First-principles data

TiN(001)–amorphous SiO2–TiN(001) junction with O added at an areal density of 1.7 nm⁻², Ti atom (bonded to 5 N at 2.05 to 2.19 Å and 1 O at 2.17 Å; bonded to the added O; 4.2 Å into the electrode from the electrode's outer plane) at O on N's site (4.2 Å into the electrode from the electrode's outer plane) in a stack by PBEsol ΔSCF on r²SCAN geometries (remark: atoms' shifts narrowly missed their lab check; one small model of the interface) → Ti 2p core-level shift relative to the same atom in the defect-free structure 0.04 eV, Ti 2p binding-energy shift excluding final-state screening, vs. the same atom with no defect 0.09 eV, final-state (screening) contribution to the Ti 2p binding energy shift relative to the same atom in the defect-free structure -0.05 eV